{"formula": "Sc4VC4", "sg": "C2/m", "xc": "r²SCAN", "density ρ [g/cc]": 3.89, "E_compound − E_competing phases [meV/atom]": 118, "cohesive energy of the solid [eV per atom]": 6.22, "density of states at the Fermi level [per eV per atom]": 0.14}
{"formula": "RbSc4Zr3N8", "sg": "C2/m", "xc": "r²SCAN", "bulk modulus K [GPa]": 180}
{"formula": "TiO(NO3)2", "sg": "I2_12_12_1", "xc": "r2SCAN+U+rVV10", "volume [A^3/atom]": 12}
{"formula": "CuRhP2O7", "sg": "P2_1", "xc": "HSE06", "computed E_g (direct) [eV]": 2.10}
{"formula": "In6W2TeO18", "sg": "P321", "xc": "r²SCAN", "density ρ [g/cc]": 7.35, "E_compound − E_competing phases [meV/atom]": 4, "cohesive energy of the solid [eV per atom]": 4.98}
{"formula": "NiRh2Bi6", "sg": "Cm", "xc": "r²SCAN", "bulk modulus K [GPa]": 41}
{"formula": "LiGdHg7Zn7Se8S8", "sg": "Cm", "xc": "r2SCAN+rVV10", "remark": "the magnetic order is undecided", "largest local moment [Bohr magnetons]": 6.97, "spontaneous magnetization [T]": 0.11, "E(lowest non-FM order) − E(FM) [meV per magnetic atom]": -1}
{"formula": "BiSbS3", "sg": "Pnma", "xc": "the study of doping limits (r2SCAN+rVV10, against HSE06's band edges)", "n-type doping limit (E_CBM − E_F) [eV]": 0.08, "p-type dopability limit above the valence band edge [eV]": 0.49}
{"formula": "PbSb2O6-type SrSb2O6", "sg": "P-31m", "case": "(11-22) surface", "xc": "r²SCAN", "surface energy σ [J/m^2]": 1.1}
{"formula": "YPd4Cu6Au2", "sg": "Cm", "case": "(100) surface", "xc": "RPBE", "remark": "on the YPd3Au side of (100), C next to Pd, O to Pd and Y", "RPBE activation energy for CO2* dissociation [eV]": 1.48, "dissociative adsorption barrier of gas-phase CO2 (RPBE) [eV]": 0.78, "RPBE transition-state energy for CO2 dissociation [eV]": 0.78}
{"formula": "CsBa3(CN2)(N3)F4", "sg": "Cmme", "xc": "DD-RSH-CAM", "computed DD-RSH-CAM band gap [eV]": 5.94}
{"formula": "Na4Mg2SiAs4", "sg": "I-42m", "case": "arsenic vacancy (V_As)", "xc": "the study of a defect in DD-RSH-CAM (with r2SCAN's lattice and size correction)", "DD-RSH-CAM donor ionization energy [eV]": 0.62, "DD-RSH-CAM acceptor transition level of the defect relative to the valence band maximum [eV]": 1.82, "deepest defect level from the nearest band edge (DD-RSH-CAM) [eV]": 0.62}
{"formula": "Mn3Ti2N5", "sg": "I4/mmm", "xc": "r²SCAN", "volume [A^3/atom]": 9}
{"formula": "MgZn2In4Al3SnSbN12", "sg": "P1", "xc": "r2SCAN+rVV10", "modulus of elasticity [GPa]": 195}
{"formula": "ZnSc3GaAl2O10", "sg": "C2/c", "xc": "r²SCAN", "volume [A^3/atom]": 11}
{"formula": "GdCu8Mg3VSi3Te4Se12", "sg": "Pm", "xc": "r²SCAN", "remark": "the magnetic order is undecided", "magnetic moment [μB/atom]": 0.3}